First-principles data

r2SCAN ΔSCF on r2SCAN+rVV10 geometries run on β-Si3N4(0001) surface with 6.0 NH2 and 6.0 NH groups per nm², surface N atom (bonded to H and Si, and to Ti of the adsorbate; accepting an H bond from N, donating an H bond to N; level with the adsorbate-free surface's top heavy atom) beside the adsorbed product of the step N-Ti(NMe2)3* + NH3 → N-Ti(NH2)(NMe2)2* + HNMe2 (earlier: Ti(NMe2)4 binds at N-H and loses NMe2 as HNMe2), surface coverage 0.67 nm⁻² (remark: its lab check passed, but had no case like this; the product may have lower forms) finished: binding energy Eb of the nitrogen 1s level with respect to the vacuum level of the surface without adsorbates (calibrated to one measured line) = 400.45 eV, N 1s chemical shift referenced to the substrate's own N 1s line = 0.03 eV, N 1s XPS shift due to initial-state effects, measured from the substrate's own peak = 0.11 eV, ΔBE_final(N 1s) vs. substrate peak = -0.08 eV
HSE06 ΔSCF on r2SCAN+rVV10 geometries run on amorphous SiO2 surface at a coverage of 4.1 OH per nm², N atom (in C5H15N2Si; bonded to 2 C and Si; accepting an H bond from O) of the adsorbed product of the step O-H* + SiMe2(NMe2)2 → O-SiMe(NMe2)2* + CH4, surface coverage 0.69 nm⁻² (remark: its lab check passed, but had no case like this; one small patch, and a learned potential made the glass; the surface is metastable, as it has a lower form; the product may have lower forms) finished: binding energy Eb of the nitrogen 1s level with respect to the vacuum level of the surface without adsorbates (calibrated to one measured line) = 404.45 eV